Calculations on CsCl-type AgLi(110) (13.5 Å film) with PET-OMat-S (machine-learned potential) yield a surface energy γ of 0.6 J/m².

Calculations on InLi5Tl(11-20) in No. 160 (4.6 Å film) with WC (remark: doubtful) yield a near-Fermi-level density of states (DOS, window half-width ≈ 0.2 eV) of 0.459 states/eV per atom.

Calculations on wurtzite magnesium selenide(10-10) in No. 186 (14.6 Å film) with HSE06@PBE yield an ionization potential of 6.9 eV.

Calculations on alpha-stannous selenide with DFT-PBE (remark: doubtful: it includes the strain energy of another functional's geometry) yield a formation energy of -0.4 eV/atom. As measured, SnSe (Pnma) has a formation enthalpy of -88.7 kJ/mol (298.15 K).